Simulation summary

We ran LDA on polar orthorhombic Hf0.5Zr0.5O2 whose cation sites are 6.25% La and 3.12% Ge, with 1.56% of the O sites vacant to compensate (stress-free, one quasi-random Zr15Hf14La2GeO63 cell) (remark: not checked against measurements) and found that its average high-frequency dielectric constant ε∞ is 5.25.
We ran r2SCAN+rVV10//rev-vdW-DF2 on cyclo[CH(SiCl3)CHCHCHCH] adsorbed on Si-terminated C49-TiSi2(021) (axes a < c < b) (remark: the same calculation in rev-vdW-DF2 missed its lab check on binding energies) and found that its Gibbs adsorption energy within the harmonic approximation at 200 °C and 10 Pa is 0.14 eV, its Gibbs adsorption energy within the harmonic approximation at 300 °C and 10 Pa is 0.45 eV and its Gibbs adsorption energy within the harmonic approximation at 400 °C and 10 Pa is 0.75 eV.
When a Ga atom (bonded to 5 O; 3.06 Å from the defect) at an O vacancy holding one H (charge +1; as H on metal; the missing O was bonded to 2 In and 1 Ga; nearest metals In at 2.0 Å, In at 2.1 Å, Ga at 2.8 Å, In at 3.1 Å and Ga at 3.2 Å) in amorphous oxide of In and Ga in the atomic ratio 2:1 is calculated with r2SCAN (remark: not checked against measurements; a learned potential made the glass; includes a lasting rearrangement of the glass; without the cell's charged background, about 0.2 eV higher per unit of positive charge; with the core hole its sign may differ), the Ga 1s binding energy shift in the initial-state approximation, relative to the Ga mean in the pristine film is 0.17 eV and the initial-state contribution to the Ga 1s binding energy shift, referenced to the same atom with no defect present is -0.09 eV.
When the gas-phase dissociative electron attachment e⁻ + AlCl(OMe) → Al(OMe) + Cl⁻ is calculated with CCSD(T)//ωB97X-D3(BJ) (remark: not checked against measurements), the 0 K thermochemical limit for the reaction is -0.59 eV.
When gaseous IrF4 (10 Pa in 100 Pa of N2) is calculated with unimolecular rate theory on ωB97M(2)//PBE0-D3(BJ) (remark: the same calculation in ωB97M-V missed its lab check on main-group rates), the decadic logarithm of the maximum total rate coefficient for single-step unimolecular decomposition in s⁻¹ at 100 °C is -35.6, the decadic logarithm of the maximum total rate coefficient for single-step unimolecular decomposition in s⁻¹ at 200 °C is -25.0, the decadic logarithm of the maximum total rate coefficient for single-step unimolecular decomposition in s⁻¹ at 300 °C is -18.2 and the decadic logarithm of the maximum total rate coefficient for single-step unimolecular decomposition in s⁻¹ at 400 °C is -13.5.
We ran optB88-vdW//rev-vdW-DF2 on Al(CH3)3 adsorbed on Ru(0001) precovered with 5.9 CH3 per nm² (1.02 nm² cell) (remark: the same calculation in rev-vdW-DF2 missed its lab check on clean surfaces; the layer rearranges into a higher form than its reference, and a lower one may exist; an adsorbed state may be short-lived) and found that its ΔE_ads relative to the clean surface (positive = weaker adsorption) is 0.48 eV.
When oxygen-deficient Pb-doped rutile TiO2 (1 Ti-site Pb and 1 O vacancy in 12 f.u.) (lowest arrangement found, stress-free, space group Pm, the ideal rutile cell's axes a ≤ b, single domain at 0 K and fixed strain) is calculated with PBEsol (remark: the same calculation in r2SCAN+rVV10 missed its lab check; the rutile cell is partly reconstructed; the rutile cell can't hold a distortion that may lower it; the cell is polar, so this may be a frozen ferroelectric's response; undoped rutile TiO2 comes out much too soft), the minimum eigenvalue of the total (electronic + ionic) dielectric tensor is 71.6, the median eigenvalue of the static permittivity tensor εs is 88.2 and the largest eigenvalue of the static dielectric tensor is 209.
When the gas-phase dissociation SiCpH2 → SiCpH + H is calculated with PBE0-D3(BJ)//ωB97X-D3(BJ) (remark: not checked against measurements), the BDE(0 K) is 2.18 eV.
We ran r2SCAN+rVV10 on the etch step (*Si)2(*SiH)Si(OH) + H2O(g) + H2O(g) → (*Si)(*SiH)Si(OH)2 + *SiH + H2O(g) (H2O breaking the Si-Si back bond, with a second H2O as the proton's relay) on dimer-reconstructed Si(100)-(2×1) surface with each dimer atom capped by one H (1.18 nm² cell) and found that its ΔE_ZPE for the barrier measured from the adsorbed state is -0.11 eV, its zero-point contribution to the energy of the transition state above the separated reactants is 0.06 eV, its ZPE correction to the co-adsorption energy of the two molecules in the pre-reaction state is 0.17 eV and its reaction ZPE change, ΔZPE_rxn (separated products minus separated reactants) is 0.02 eV.
When Na3Hg2 (P4_2/mnm) (r2SCAN structure) is calculated with LAK + Boltzmann transport with a constant mean free path (remark: not checked against measurements), the transverse ordinary magnetoresistance Δρ/ρ0 (three-axis mean, B × mean free path = 100 T·nm) is 5.5 %, the transverse ordinary magnetoresistance Δρ/ρ0 (three-axis mean, B × mean free path = 1000 T·nm) is 95 %, the relative resistivity change from orbital motion in a longitudinal magnetic field, averaged over three axes at Bℓ = 100 T nm is 3.0 % and the relative resistivity change from orbital motion in a longitudinal magnetic field, averaged over three axes at Bℓ = 1000 T nm is 35 %.
When the removal of one surface atom as ZnF2(g) on OH-terminated amorphous InGaZnO4 (restructured, HF uptake of 1.7 molecules nm⁻²) (1.16 nm² cell) is calculated with rev-vdW-DF2//r2SCAN+rVV10 (remark: not checked against measurements; a rebuilt layer, which a real surface needn't reach; an upper bound; one patch of a glass that a learned potential made), the lowest-energy removal cost among the sites examined, any ligands taken off the surface is 3.63 eV.
We ran PBE0-D3(BJ)//ωB97X-D3(BJ) on the gas-phase dissociative electron attachment e⁻ + GaCl2(StBu) → GaCl2⁻ + StBu (remark: not checked against measurements) and found that its 0 K thermochemical limit for the reaction is 0.31 eV.